Calculated properties

aqueous cleavage of the Si-O bond of Si(C(CH3)3)(OH)2-OSiH3 (a cluster model of a low-k film or a silane's monolayer) by water (helped by H3PO4), 3 further explicit waters, etchant at 1 mol/L, associative path; PBE0-D3(BJ)/SMD//B3LYP-D4 (remark: this method missed its lab check; in ωB97M-V/SMD it lies below a neighboring minimum, so is no barrier from that side; a structure keeps a stray imaginary mode); ΔG(TS2, Si–O cleavage + H transfer) vs. separated reactants at 25 °C: 110.8 kJ mol⁻¹
the gas-phase protolysis Pt(CH3)2(NH2)Cp + NH3 → Pt(CH3)(NH2)2Cp + CH4; ωB97X-D3(BJ); entropy of the singlet transition state relative to the separated reactants at 298 K and 1 bar: -155.2 J/(mol K); ZPE correction to the singlet barrier height measured from the isolated reactants: -6.5 kJ mol⁻¹
elementary step Co(CO)$_{4}$* → Co(CO)$_{3}$* + CO* over the Si termination of CoSi$_{2}$(111) in the presence of preadsorbed iodine (5.4 atoms/nm²), 1.12 nm² cell; harmonic transition-state theory on r2SCAN+rVV10//rev-vdW-DF2 (remark: the same calculation in rev-vdW-DF2 missed its lab check on clean surfaces' barriers; the barrier may be too high, as the path starts above the reactants' lowest state; may be too fast, as any rise to the separated fragments isn't counted); log10(k$_{f}$/s⁻¹) at 200 °C: 8.9; log10(k$_{f}$/s⁻¹) at 300 °C: 9.5; log10(k$_{f}$/s⁻¹) at 400 °C: 9.9; log10(reaction probability per collision from the gas) at 300 °C, site blocking by the layer ignored: 0.0
AlN, substitutional Be impurity at the Al site neighboring the Al vacancy, charge -1, spin 3/2, about Cs symmetry, nucleus: N with 1 Be at 1.76 Å and 2 Al at 1.87 Å, with the most spin; hybrid DFT (HSE06) (remark: a state with opposed spins is lower; the ground state is unsure); N$_{p}$↑ − N$_{p}$↓ in the atom's PAW sphere: 0.502 electrons
cubic PtAl$_{2}$ [#225], substitutional Zr impurity at the Al site, rich limits set by the pure elements or spontaneous vacancies, ignoring other compounds; RPBE on r2SCAN geometries (remark: not checked against measurements); solution energy of Zr under Pt-rich conditions, relative to bulk Zr: -0.87 eV; solution energy of Zr under Al-rich conditions, relative to bulk Zr: 0.45 eV
hexagonal WC [#187], substitutional K impurity at the W site, rich limits set by the pure elements or spontaneous vacancies, ignoring other compounds; PBEsol on r2SCAN geometries (remark: not checked against measurements; may not be converged with the cell's size); solution energy of K under W-rich conditions, relative to bulk K: 11.03 eV; solution energy of K under C-rich conditions, relative to bulk K: 10.54 eV
amorphous oxide with a metal composition of In:Ga:Zn = 2:1:3, In atom (bonded to 4 O; to 5 O without the defect; 2.46 Å from the defect) at an O vacancy (charge +2; the missing O was bonded to 2 In and 1 Zn; nearest metals In at 2.3 Å, In at 2.5 Å, Zn at 2.8 Å, Ga at 2.9 Å and Ga at 3.0 Å); HSE06 on r2SCAN geometries (remark: such values missed their lab check, which had only other elements; a learned potential made the glass); ¹¹⁵In quadrupole coupling C_Q (eQV_zz/h): 258 MHz
gas-phase reaction TiF$_{2}$I$_{2}$ + HF → TiF$_{3}$I + HI; ωB97M-V//ωB97X-D3(BJ); transmission coefficient κ (Eckart tunneling, highest TS, 100 °C): 1.5; transmission coefficient κ (Eckart tunneling, highest TS, 200 °C): 1.3; transmission coefficient κ (Eckart tunneling, highest TS, 300 °C): 1.2; transmission coefficient κ (Eckart tunneling, highest TS, 400 °C): 1.1
amorphous oxide with a metal composition of In:Ga:Zn = 10:1:1, O atom (bonded to 2 In and 1 Ga at 1.80 to 2.10 Å), defect-free, quenched sample 6; DFT (r2SCAN) (remark: such values missed their lab check; a learned potential made the glass); ¹⁷O C_Q: 5.26 MHz; quadrupole asymmetry parameter η: 0.44
a free-standing (010) film of 6 cation layers cut from non-polar orthorhombic (Pbcn) HfO2, indexed on a 4.9 × 5.7 × 5.2 Å cell, with 1 H2O taken up on each face per 25 Å² cell; r2SCAN+rVV10 (remark: not checked against measurements; it may have no barrier to the lower form; only metastable); vertical distance from cation layer 1 to cation layer 2, counted from the surface and averaged over the upper and lower faces: 2.822 Å; vertical distance from cation layer 2 to cation layer 3, counted from the surface and averaged over the upper and lower faces: 2.847 Å; vertical distance from cation layer 3 to cation layer 4, counted from the surface and averaged over the upper and lower faces: 2.848 Å
amorphous In-Zn-O with In:Zn = 5:1, In atom (bonded to 6 O; to 5 O without the defect; 3.37 Å from the defect) at interstitial H (charge +1; as a hydroxyl; nearest metals Zn at 2.5 Å, In at 2.6 Å, In at 2.7 Å, In at 2.9 Å and In at 3.1 Å); DFT (r2SCAN) (remark: such values missed their lab check, which had only other elements; a learned potential made the glass); ¹¹⁵In quadrupole coupling C_Q (eQV_zz/h): 224 MHz; quadrupole asymmetry parameter η: 0.17
decomposition of surface-bound SiH$_{2}$OC(CH$_{3}$)(CHC(CH$_{3}$)(O)) to adsorbed acetylacetonate and adsorbed SiH$_{2}$ on rhodium (100), acac: acetylacetonate; rev-vdW-DF2 (remark: this method missed its lab check; the saddle is mainly another motion than the bond's breaking; a reactant or product has no intact minimum; further bonds break past the saddle); activation energy (E$_{a}$) relative to the adsorbed reactant state: 0.07 eV
F interstitial in amorphous In-Ga-Zn-O (In:Ga:Zn = 5:1:3), at a site where it rests at charge -1 as a fluoride ion, with F bonded to Ga at 2.10 Å, In at 2.33 Å, Zn at 2.35 Å, In at 2.48 Å, Fermi level at the conduction band minimum, against ½F2; DD-PBE0 (remark: a learned potential made the glass; not checked against measurements; one site in one model); formation energy in charge state -1: -3.53 eV
amorphous oxide with a metal composition of In:Ga:Zn = 3:1:1, Ga atom (neighbours O at 1.86, 1.87, 1.88 and 1.89 Å; nearest metal Ga at 2.98 Å; 3.97 Å from the defect) at an O vacancy with one H 3.0 Å away (charge 0; as H on metal; the missing O was bonded to 2 In, 1 Ga and 1 Zn; the metals nearest to the vacant site are In at 2.0 Å, In at 2.1 Å, In at 2.5 Å, Zn at 2.6 Å and Ga at 3.2 Å); HSE06 on r2SCAN geometries (remark: not checked against measurements; a learned potential made the glass; this method's Ga and In couplings were 30 to 70% too small in two measured radicals; the isotropic part lacks core polarization; this form is never the stable one in HSE06); isotropic ⁶⁹Ga hyperfine interaction A$_{iso}$: 45.2 MHz; principal value of A(⁶⁹Ga) with the smallest magnitude: 41.8 MHz; gallium-69 principal hyperfine parameter A of intermediate magnitude: 42.0 MHz; principal ⁶⁹Ga HFCC (largest in magnitude): 51.7 MHz
GaP, substitutional Pd impurity at the Ga site, net spin 2 μB at charge +1 and 3 μB at charge 0; HISS (remark: the spin is unsure; such values missed their lab check); relaxation energy in charge state +1, from the equilibrium geometry of charge state 0: 0.12 eV; Huang-Rhys parameter for charge state +1, from the relaxed geometry of charge state 0: 6.0; ħω_eff, charge state q = +1, along the +1/0 configuration coordinate: 18 meV; relaxation energy in charge state 0, from the equilibrium geometry of charge state +1: 0.15 eV; Huang-Rhys parameter for charge state 0, from the relaxed geometry of charge state +1: 6.6; ħω_eff, charge state q = 0, along the +1/0 configuration coordinate: 20 meV
wurtzite ZnO [P63mc], Cu on Zn's site next to Na on Zn's site, charge -1, spin 1/2, about Cs symmetry, nucleus: O with 4 Zn at 1.97 to 1.99 Å, 4.92 Å from the atom with the most spin, mean of 2 alike; PBEsol on HSE06 geometries; ¹⁷O Fermi contact term: -1.25 MHz; anisotropic part b of the ¹⁷O hyperfine interaction (A∥ = a$_{iso}$ + 2b): -0.90 MHz; ¹⁷O NQCC: 0.13 MHz; spin density integrated over the atom's Voronoi cell: 0.005 electrons